Compound	Symmetry	System	Method	Calculated band gap [eV]
monoclinic Nb₂Au	C2/m, no. 12	-	HISS	0.00
CaZn2O3	P3m1	at 3 GPa	GW (G₀W₀@PBE)	2.40
triclinic C₁₂H₁₀Cl₂HgN₂O₄	P1̄, no. 2	under an applied pressure of 2 GPa	DD-PBE0	4.41
rhombohedral Zn₃InAlTe₆	R3, no. 146	-	GW (G₀W₀@HSE06)	2.35
La2Pd2In	P4/mbm	-	r²SCAN+SOC	0.00
tetragonal TiW₂CrN₂	P4mm, no. 99	-	optB88-vdW	0.00
orthorhombic VPSe	Immm, no. 71	+2.25% equibiaxial strain in (001)	TM	0.00
orthorhombic Y₂ZnIn	Imm2, no. 44	-	HSE06 hybrid DFT	0.00